Calculated properties

When Co3TiS5 in C2/m is calculated with r²SCAN+rVV10, the density is 4.74 g/cm³, the energy above competing phases is 17 meV/atom, the cohesive energy is 4.76 eV/atom and the states at Fermi level is 0.14 per eV per atom.
When SnVF4 in P63/mmc is calculated with r²SCAN+U+rVV10, the density is 5.11 g/cm³, the energy above competing phases is 218 meV/atom and the states at Fermi level is 0.06 per eV per atom.
When MgGaAt5 in P21/m is calculated with r²SCAN+rVV10, the density is 6.68 g/cm³ and the energy above competing phases is 11 meV/atom.
We ran r²SCAN+rVV10 on SnWO3 in P-3 (no spin) and found that its density is 8.34 g/cm³, its cohesive energy is 5.82 eV/atom and its states at Fermi level is 0.048 per eV per atom.
We ran r2SCAN on La3Ru7 in P321 and found that its density is 9.31 g/cm³, its energy above competing phases is 69 meV/atom, its cohesive energy is 5.66 eV/atom and its states at Fermi level is 0.64 per eV per atom.
When Zr2O2Te in I4/mmm is calculated with r2SCAN, the density is 7.17 g/cm³, the energy above competing phases is 116 meV/atom, the cohesive energy is 6.41 eV/atom and the states at Fermi level is 0.14 per eV per atom.
When CaOs2O6 in Pnma is calculated with r2SCAN, the density is 8.06 g/cm³, the energy above competing phases is -33 meV/atom and the cohesive energy is 5.63 eV/atom.
We ran r2SCAN on Nb4Fe3CoSb4 in P-43m and found that its density is 8.65 g/cm³, its energy above competing phases is 47 meV/atom, its cohesive energy is 4.79 eV/atom and its states at Fermi level is 0.57 per eV per atom.
When lanthanum ferrite in Cmcm is calculated with r2SCAN, the density is 5.29 g/cm³, the energy above competing phases is 59 meV/atom and the cohesive energy is 6.15 eV/atom. In the lab, LaFeO3 (orthorhombic perovskite, Pbnm, Pnma) shows a density of 6.705 g/cm³ (powder, XRD Rietveld refinement).
When Ca2PbSnPo3Te in Pmmm is calculated with r²SCAN+rVV10, the density is 7.02 g/cm³, the energy above competing phases is 39 meV/atom and the cohesive energy is 3.57 eV/atom.
When AlGe3N5 in Cmc21 is calculated with r2SCAN, the density is 4.84 g/cm³, the energy above competing phases is 101 meV/atom and the cohesive energy is 4.74 eV/atom.
When CdCr2SeS3 in Imm2 is calculated with HSE06, the density is 4.60 g/cm³ and the energy above competing phases is 8 meV/atom.
When In2GeSe2 in P-3m1 is calculated with r²SCAN+rVV10, the density is 6.09 g/cm³, the energy above competing phases is 256 meV/atom, the cohesive energy is 3.22 eV/atom and the states at Fermi level is 0.24 per eV per atom.
When KZn2Po2 in P1 is calculated with r2SCAN, the density is 6.08 g/cm³, the energy above competing phases is 54 meV/atom, the cohesive energy is 2.14 eV/atom and the states at Fermi level is 0.03 per eV per atom.
When Ca3ScAlSb4 in Pnma is calculated with r2SCAN, the density is 4.32 g/cm³, the energy above competing phases is 47 meV/atom and the cohesive energy is 3.67 eV/atom.
When Cu2SnPS4F in Cmc21 is calculated with r²SCAN+rVV10, the density is 4.34 g/cm³, the energy above competing phases is 56 meV/atom and the cohesive energy is 3.85 eV/atom.
When Hf6AlP2 in I4/mmm is calculated with r²SCAN+rVV10, the density is 10.65 g/cm³, the energy above competing phases is 226 meV/atom, the cohesive energy is 6.31 eV/atom and the states at Fermi level is 0.43 per eV per atom.
We ran r2SCAN on Cs3KLiInSn3 in Cc and found that its density is 3.96 g/cm³, its energy above competing phases is 8 meV/atom and its cohesive energy is 2.21 eV/atom.
We ran r2SCAN on Sr4O2(SO4)S in P1 and found that its density is 3.93 g/cm³, its energy above competing phases is 75 meV/atom and its cohesive energy is 5.05 eV/atom.
We ran r²SCAN+U on ZnCrF4 in P21/c and found that its density is 4.39 g/cm³ and its energy above competing phases is 46 meV/atom.
We ran r2SCAN on Ce3EuErN5 in P-3m1 and found that its density is 8.49 g/cm³, its energy above competing phases is 18 meV/atom and its states at Fermi level is 0.62 per eV per atom.
When Na7AgPd4Te7Se in Cm is calculated with r2SCAN, the density is 5.28 g/cm³, the energy above competing phases is 38 meV/atom and the cohesive energy is 3.00 eV/atom.
We ran r²SCAN+rVV10 on NaMoRe2O6 in P-1 and found that its density is 8.42 g/cm³, its energy above competing phases is 52 meV/atom and its cohesive energy is 5.85 eV/atom.
We ran r2SCAN on Y2NiRh4B4 in Fmmm and found that its density is 8.05 g/cm³, its energy above competing phases is 25 meV/atom, its cohesive energy is 6.12 eV/atom and its states at Fermi level is 0.37 per eV per atom.
When Er2LuC2 in Fddd is calculated with r2SCAN, the density is 9.29 g/cm³, the energy above competing phases is 14 meV/atom and the states at Fermi level is 0.05 per eV per atom.
When CuGaO3 in Ibca is calculated with r2SCAN, the density is 6.05 g/cm³, the energy above competing phases is 94 meV/atom, the cohesive energy is 4.31 eV/atom and the states at Fermi level is 0.18 per eV per atom.
When SmAgUO5 in P21/c is calculated with r2SCAN, the density is 7.93 g/cm³ and the energy above competing phases is 17 meV/atom.
When ZnMn2SiS5 in Pmn21 is calculated with r²SCAN+rVV10, the density is 3.46 g/cm³, the energy above competing phases is 33 meV/atom and the cohesive energy is 4.14 eV/atom.
When In2HfGeTe6 in P-62m is calculated with r²SCAN+rVV10, the density is 6.22 g/cm³, the energy above competing phases is 278 meV/atom, the cohesive energy is 3.35 eV/atom and the states at Fermi level is 0.40 per eV per atom.
When K2CuCo2(SH)S3 in Aem2 is calculated with r2SCAN, the density is 3.34 g/cm³, the energy above competing phases is 49 meV/atom and the cohesive energy is 3.62 eV/atom.
We ran r2SCAN on NiPdCu2 in P4/mmm and found that its density is 9.95 g/cm³, its energy above competing phases is 88 meV/atom, its cohesive energy is 4.13 eV/atom and its states at Fermi level is 0.63 per eV per atom.
We ran r²SCAN+U on Mn2Fe4O9 in C2/c and found that its density is 5.20 g/cm³ and its energy above competing phases is 25 meV/atom.